harmonic transition-state theory on r2SCAN+rVV10//rev-vdW-DF2 gives the reaction CH3CH2OH* → CH3CH2O* + H* on Ru(0001) precovered with 0.6 cymene per nm² (1.59 nm² cell, cymene: p-cymene) (remark: the same calculation in rev-vdW-DF2 missed its lab check on clean surfaces' barriers; any barrier to entering the layer is left out) a log10 of the reaction probability per collision from the gas (300 °C, if the layer doesn't block it) of 0.0.
harmonic transition-state theory on r2SCAN+rVV10//rev-vdW-DF2 predicts that Si2H6* decomposition to SiH3SiH2* and H* on the (211) face of iridium carrying 1.6 acetylacetonate groups per square nanometer (1.82 nm² cell, acac: acetylacetonate) (remark: the same calculation in rev-vdW-DF2 missed its lab check on clean surfaces' barriers; the layer has a lower arrangement that the search missed; the search may have missed a lower arrangement of the layer; the saddle is mainly another motion than the bond's breaking; may be too fast, as any rise to the separated fragments isn't counted; a reactant or product has no intact minimum) has a log10 of the reaction probability per collision from the gas (300 °C, if the layer doesn't block it) of 0.0.
harmonic transition-state theory on rev-vdW-DF2 predicts that the reaction Rh(EtCp)(cod)* → Rh(EtCp)* + cod* on Rh(111) precovered with 1.3 (EtCp) per nm² (1.57 nm² cell, cod: 1,5-cyclooctadiene) (remark: this method missed its lab check on clean surfaces' barriers; any barrier to entering the layer is left out; DFT didn't follow the whole path; may be too fast, as any rise to the separated fragments isn't counted) has a log10 of the reaction probability per collision from the gas (300 °C, if the layer doesn't block it) of -5.7.
harmonic transition-state theory on optB88-vdW//rev-vdW-DF2 predicts that the splitting of surface-bound MoF6 into adsorbed MoF5 and one fluorine adatom on the silicon-terminated (110) face of Mo3Si precovered with 5.2 iodine atoms per square nanometer (periodic surface cell of 1.35 square nanometres) (remark: the same calculation in rev-vdW-DF2 missed its lab check on clean surfaces' barriers; any barrier to entering the layer is left out; may be too fast, as any rise to the separated fragments isn't counted) has a log10 of the reaction probability per collision from the gas (300 °C, if the layer doesn't block it) of 0.0.
harmonic transition-state theory on r2SCAN+rVV10//rev-vdW-DF2 predicts that the dissociation of adsorbed HCHO into adsorbed HCO and H on I-precovered Mo(110) (6.2 I atoms per nm²) (periodic surface cell of 1.12 square nanometres) (remark: the same calculation in rev-vdW-DF2 missed its lab check on clean surfaces' barriers; any barrier to entering the layer is left out) has a log10 of the reaction probability per collision from the gas (300 °C, if the layer doesn't block it) of 0.0.
harmonic transition-state theory on r2SCAN+rVV10//rev-vdW-DF2 gives the dissociation of SiH3N(CH3)2* into N(CH3)2* and SiH3* on the Si-terminated CoSi2(111) slab precovered by CO at 3.6 per nm² (periodic surface cell of 1.12 square nanometres) (remark: the same calculation in rev-vdW-DF2 missed its lab check on clean surfaces' barriers; a lower path may have been missed; any barrier to entering the layer is left out; may be too fast, as any rise to the separated fragments isn't counted) a log10 of the reaction probability per collision from the gas (300 °C, if the layer doesn't block it) of -3.1.